Formula; Space group; System; Theory; Remark; Principal ⁹¹Zr hyperfine value (smallest in size) [MHz]; Principal ⁹¹Zr hyperfine value (middle in size) [MHz]; Principal ⁹¹Zr hyperfine value (largest in size) [MHz]
monoclinic ZrO2; P21/c; Tc on Zr's site, charge -1, spin 1, about C1 symmetry, nucleus: Zr with 7 O at 2.06 to 2.28 Å, 3.34 Å from the atom with the most spin; HSE06; "hardly checked against measurements for such a metal; the isotropic part is numerically unsure by about 3 MHz; the isotropic part lacks core polarization"; -3.60; -3.97; -5.15